Simulation summary

When the transition state for P diffusion into Si-terminated CoSi2(111) (2.0 × 10¹⁴ P atoms/cm², between the preferred adsorption site and the preferred site up to 2.58 Å below the surface) is calculated with rev-vdW-DF2 (remark: the saddle leads to a state with a displaced host atom), the lower of the two P vibrational frequencies perpendicular to the path (host atoms fixed) is 318 cm^-1 and the P vibrational frequency (higher of two transverse modes, frozen lattice) is 368 cm^-1.